Calculated properties

Task: estimate the r2SCAN meta-GGA result for a neutral Mg-on-Sc antisite (Mg_Sc) in tetragonal ScY2MgC (P4/mmm) (40 atoms per supercell).
Answer: mean outward shift of the defect site's first shell of neighbours 0.036 Å and largest shift of a host atom 0.057 Å

Q: What does HSE06 hybrid DFT give for the orthorhombic Sn3Nb2(110) surface (Cmce) (t_film = 11.2 Å)?
A: The work function is 4.5 eV.

Task: estimate the HSE06 hybrid DFT result for the (110) surface of Ba2AuSb (Fm-3m) (14.3 Å film).
Answer: calculated smallest direct gap 0.977 eV

Q: What does HSE06 hybrid DFT give for trigonal Al4Ga2P3As3 (P3m1)?
A: The calculated widest gap near the Fermi level is 1.933 eV and the calculated gap between filled and empty levels is 1.933 eV.

Q: What does BEEF-vdW give for the orthorhombic Pd2CoHf6(010) surface (Amm2) (t_film = 13.7 Å) (remark: doubtful: it includes the strain energy of another functional's geometry)?
A: The surface energy is 1.5 J/m2.

Q: What does GGA-PBEsol give for a neutral Au-on-Al antisite (Au_Al) in trigonal Al3CuAu2Hf3 (P31m) (27 atoms per supercell)?
A: The density of states within about 0.4 eV of the Fermi level is 0.417 states/eV per atom.

Task: estimate the GGA-PBEsol result for the tetragonal NbAsO5(100) surface (P4/n) (t_film = 9.9 Å).
Answer: electron affinity 5.5 eV

Task: estimate the GGA-PBEsol result for B-site O (O_B) in hexagonal Fe4LuB (P6/mmm) (substituted fraction x = 1/6).
Answer: density of states within about 0.4 eV of the Fermi level 0.864 states/eV per atom, spin polarisation near the Fermi level -21.23 %, net spin moment of the cell 42.16 μB and largest spin moment on one atom 2.358 μB

Q: What does r2SCAN meta-GGA give for a neutral Ag-on-Ca antisite (Ag_Ca) in tetragonal Al6AgCa (P4/mmm) (32 atoms per supercell)?
A: The density of states within about 0.4 eV of the Fermi level is 0.273 states/eV per atom.

Task: estimate the HSE06 hybrid DFT result for Te-site Sb (Sb_Te) in antiperovskite Na3TeH (substituted fraction x = 1/8) (remark: doubtful: the k-mesh, or the interpolation on it, may be too coarse).
Answer: calculated widest gap near the Fermi level 1.872 eV and largest spin moment on one atom 0.430 μB

Q: What does HSE12s give for Sn substituting for Ga (site 3 of 3) in LaGa3 (C2/m) (1 in 24)?
A: The density of states within about 0.4 eV of the Fermi level is 0.245 states/eV per atom.

Q: What does r2SCAN meta-GGA give for monoclinic ordered CuGa2PSe1.5S0.5 (C2)?
A: The bulk modulus is 78 GPa.

Task: estimate the MS1 result for N substituting for O (6-fold site) in Ac2O3 (P-3m1) (1 in 27) (remark: doubtful: it includes the strain energy of another functional's geometry).
Answer: substitution energy 5.1 eV

Task: estimate the r2SCAN meta-GGA result for a neutral vacant Pb site (Va_Pb) (site 2 of 6) in monoclinic ordered PbS0.5Se0.5 (Cm) (36-atom supercell, referenced to the pure elements).
Answer: formation energy 2.5 eV

Q: What does r2SCAN meta-GGA give for the hexagonal BiK2Rb(11-20) surface (P-6m2) (t_film = 6.2 Å)?
A: The mean distance to the nearest neighbour is 3.582 Å, the distance between the film's outermost nuclei is 4.016 Å and the shortest distance between two atoms is 3.422 Å.

Q: What does HISS give for the (010) surface of Ni2GaS3 (Cc) (16.2 Å film)?
A: The work function is 5.8 eV.

Q: What does GGA-PBEsol give for Os-site Cu (Cu_Os) in CsCl-type OsSi (substituted fraction x = 1/16)?
A: The density of states within about 0.4 eV of the Fermi level is 0.220 states/eV per atom.

Task: estimate the PET-OMat-S (machine-learned potential) result for Cr3PtAu4 (Cmmm) (remark: not the ground state).
Answer: shear modulus (Hill average) 43.70 GPa, Young's modulus (Hill average) 118.3 GPa, highest zone-centre vibration of the computed cell 219.0 cm⁻¹, energy of mixing from Cr3Pt5 and Cr3Au5 in the Cmmm structure 30.45 meV/atom, Poisson's ratio (Hill average) 0.353 and longitudinal speed of sound in a polycrystal 3.691 km/s

Q: What does LDA+U give for the (110) surface of chalcopyrite CuGaSe2 (I-42d) (5.9 Å film)?
A: The electron affinity is 5.0 eV.
Experiment gives CuGaSe2 (I-42d) an electron affinity of 4 eV.

Task: estimate the r2SCAN meta-GGA result for the (101) surface of AuAg2S2 (I4/mmm) (7.2 Å film).
Answer: work function 5.6 eV

Q: What does BEEF-vdW give for a neutral vacant I site (Va_I) (site 1 of 2) in triclinic PtBr2I2 (P-1) (30-atom supercell, referenced to the pure elements) (remark: doubtful: it includes the strain energy of another functional's geometry)?
A: The formation energy is 1.5 eV.

Task: estimate the HSE06 hybrid DFT result for the (100) surface of HfAsP (P4/nmm) (14.3 Å film).
Answer: work function 4.4 eV

Q: What does PET-OMAD-S (machine-learned potential) give for a neutral Pt vacancy (site 2 of 3) in Pt3B (P2221) (32-atom cell, Pt-rich)?
A: The formation energy is 1.5 eV.

Task: estimate the HSE06 hybrid DFT result for a neutral O vacancy in TiVO3 (R3c) (40-atom cell).
Answer: calculated widest gap near the Fermi level 1.065 eV, calculated gap between filled and empty levels 1.065 eV, net spin moment of the cell 0.000 μB and largest spin moment on one atom 2.438 μB